Simulation summary

Task: estimate the r²SCAN+rVV10 result for orthorhombic CoNiAgAl in Pmm2, No. 25.
Answer: density of states N(E) averaged over approximately EF ± 0.2 eV 0.542 states/eV per atom, mean Fermi velocity ⟨vF⟩ 4.243 10⁵ m/s, spin polarisation in the vicinity of the Fermi level -48.10 % and largest single-site spin moment (m_max) 1.773 μ_B

Q: What does HSE06 hybrid DFT give for tetragonal La3FeSb in P4mm, No. 99?
A: The calculated band gap is 0.00 eV.

Task: estimate the DFT-LDA result for orthorhombic Ir2AgZn3 in Cmmm, No. 65.
Answer: calculated band gap 0.00 eV

Task: estimate the r²SCAN+D3(BJ) result for MgTe in R-3m (+0.5% biaxial strain in the (0001) plane).
Answer: lowest zone-centre optic mode frequency (negative when imaginary) 63.31 cm-1